First-principles data

| Compound | Case | Functional | Remark | Initial-state O 1s binding-energy shift (relative to its element's mean in the defect-free film) [eV] | Initial-state O 1s binding-energy shift (relative to the same atom without the defect) [eV] |
|---|---|---|---|---|---|
| amorphous In-Ga oxide (In:Ga = 1:5) | O atom (bonded to 1 In and 3 Ga; to 1 In and 2 Ga without the defect; 2.38 Å from the defect) at an O vacancy (charge 0; the missing O was bonded to 2 In and 2 Ga; nearest metals Ga at 1.0 Å, Ga at 2.2 Å, In at 2.2 Å, In at 2.8 Å and Ga at 3.2 Å) | r2SCAN | not checked against measurements; a learned potential made the glass; with the core hole its sign may differ | 0.53 | 0.64 |
| non-crystalline In–Ga–Zn oxide with [In]:[Ga]:[Zn] = 2:3:1 | O atom (bonded to 1 In and 2 Ga; 2.55 Å from the defect) at interstitial H (charge -1; as a hydroxyl; nearest metals Ga at 2.1 Å, Ga at 2.3 Å, In at 2.4 Å, Zn at 2.7 Å and Zn at 3.2 Å) | r2SCAN | not checked against measurements; a learned potential made the glass; the structure isn't a minimum in HSE06; metals trap two of the electrons, and in HSE06 such forms are almost never as stable as charge +1; without the cell's charged background, about 0.2 eV higher per unit of positive charge; with the core hole its sign may differ | -0.20 | -0.40 |
| amorphous In-Zn oxide (In:Zn = 2:1) | O atom (bonded to 3 In and 1 Zn; 3.42 Å from the defect) at interstitial H (charge -1; as a hydroxyl; nearest metals Zn at 2.2 Å, In at 2.3 Å, In at 2.4 Å, In at 2.6 Å and Zn at 2.7 Å) | r2SCAN | not checked against measurements; a learned potential made the glass; it may ionize in a larger cell; metals trap two of the electrons, and in HSE06 such forms are almost never as stable as charge +1; includes a lasting rearrangement of the glass; without the cell's charged background, about 0.2 eV higher per unit of positive charge; with the core hole its sign may differ | -0.30 | 0.07 |
| amorphous In-Ga-Zn oxide (In:Ga:Zn = 3:2:1) | O atom (bonded to 3 In and 1 Ga; 2.82 Å from the defect) at an O vacancy (charge +2; the missing O was bonded to 4 In; nearest metals In at 2.4 Å, In at 2.4 Å, In at 2.6 Å, In at 2.7 Å and Ga at 3.3 Å) | r2SCAN | not checked against measurements; a learned potential made the glass; includes a lasting rearrangement of the glass; without the cell's charged background, about 0.2 eV higher per unit of positive charge; with the core hole its sign may differ | 0.43 | 0.15 |
| amorphous ternary oxide containing indium and gallium in a mole ratio of 2 to 1 | O atom (bonded to 2 In and 1 Ga; 3.97 Å from the defect) at an O vacancy (charge 0; the missing O was bonded to 4 In; nearest metals In at 1.8 Å, In at 2.1 Å, In at 2.3 Å, In at 2.7 Å and Ga at 3.7 Å) | r2SCAN | not checked against measurements; a learned potential made the glass; with the core hole its sign may differ | -0.50 | -0.04 |
| amorphous Ga-Zn oxide (Ga:Zn = 2:1) | O atom (bonded to 2 Ga and 1 Zn; 3.72 Å from the defect) at an O vacancy holding two H (charge 0; as two H on metals; the missing O was bonded to 2 Ga and 2 Zn; nearest metals Zn at 1.7 Å, Ga at 2.0 Å, Ga at 2.2 Å, Zn at 2.4 Å and Zn at 3.5 Å) | r2SCAN | not checked against measurements; a learned potential made the glass; with the core hole its sign may differ | 0.34 | 0.08 |
| glassy InGaZnO$_{4}$ | O atom (bonded to 1 In, 1 Ga and 1 Zn; 2.95 Å from the defect) at an O vacancy holding one H (charge -1; as H on metal; the missing O was bonded to 1 In, 2 Ga and 1 Zn; nearest metals Zn at 1.9 Å, Ga at 1.9 Å, In at 2.5 Å, Ga at 2.9 Å and Ga at 3.1 Å) | r2SCAN | not checked against measurements; a learned potential made the glass; it may ionize in a larger cell; metals trap two of the electrons, and in HSE06 such forms are almost never as stable as charge +1; includes a lasting rearrangement of the glass; without the cell's charged background, about 0.2 eV higher per unit of positive charge; with the core hole its sign may differ | -0.18 | -0.06 |
| amorphous In-Ga oxide (In:Ga = 1:2) | O atom (bonded to 1 In and 2 Ga; 2.92 Å from the defect) at an O vacancy holding one H (charge +1; as H on metal; the missing O was bonded to 2 Ga; nearest metals Ga at 1.8 Å, Ga at 2.0 Å, Ga at 2.7 Å, In at 3.3 Å and In at 3.6 Å) | r2SCAN | not checked against measurements; a learned potential made the glass; without the cell's charged background, about 0.2 eV higher per unit of positive charge; with the core hole its sign may differ | 0.56 | 0.09 |
| non-crystalline In–Ga–Zn oxide with [In]:[Ga]:[Zn] = 1:4:1 | O atom (bonded to 2 Ga and 1 Zn; to 2 Ga without the defect; 3.26 Å from the defect) at interstitial H (charge -1; as a hydroxyl; nearest metals Ga at 2.2 Å, Ga at 2.7 Å, Ga at 2.7 Å, Ga at 2.8 Å and In at 3.0 Å) | r2SCAN | not checked against measurements; a learned potential made the glass; metals trap two of the electrons, and in HSE06 such forms are almost never as stable as charge +1; includes a lasting rearrangement of the glass; without the cell's charged background, about 0.2 eV higher per unit of positive charge; with the core hole its sign may differ | -0.71 | -0.24 |
| amorphous ternary oxide containing gallium and zinc in a mole ratio of 1 to 1 | O atom (bonded to 2 Ga and 1 Zn; 3.07 Å from the defect) at an O vacancy holding one H (charge +1; as H on metal; the missing O was bonded to 2 Ga and 1 Zn; nearest metals Ga at 1.8 Å, Zn at 2.0 Å, Ga at 3.1 Å, Ga at 3.5 Å and Zn at 3.6 Å) | r2SCAN | not checked against measurements; a learned potential made the glass; without the cell's charged background, about 0.2 eV higher per unit of positive charge; with the core hole its sign may differ | 0.16 | -0.02 |
| non-crystalline In–Ga–Zn oxide with [In]:[Ga]:[Zn] = 1:2:1 | O atom (bonded to 2 Ga and 1 Zn; 2.79 Å from the defect) at an O vacancy holding one H (charge -1; as H on metal; the missing O was bonded to 1 In and 2 Ga; nearest metals Ga at 1.7 Å, Ga at 2.1 Å, Ga at 2.5 Å, In at 3.2 Å and In at 3.4 Å) | r2SCAN | not checked against measurements; a learned potential made the glass; metals trap two of the electrons, and in HSE06 such forms are almost never as stable as charge +1; includes a lasting rearrangement of the glass; without the cell's charged background, about 0.2 eV higher per unit of positive charge; with the core hole its sign may differ | -0.34 | 0.00 |
| amorphous ternary oxide containing gallium and zinc in a mole ratio of 1 to 5 | O atom (bonded to 4 Zn; 2.79 Å from the defect) at interstitial H (charge -1; as H on metal; nearest metals Zn at 1.7 Å, Zn at 1.7 Å, Zn at 2.2 Å, Zn at 2.8 Å and Zn at 3.4 Å) | r2SCAN | not checked against measurements; a learned potential made the glass; usually not the lowest form at this charge; without the cell's charged background, about 0.2 eV higher per unit of positive charge; with the core hole its sign may differ | 0.47 | -0.20 |